First-principles data

## hexagonal close-packed palladium, (101̄0) in-plane biaxial strain of +2%, no out-of-plane cell relaxation
PET-OMAD-S (machine-learned potential) results
strain energy: 14.01 meV atom⁻¹
mean in-plane stress σ_∥ (positive = tensile): 7.168 GPa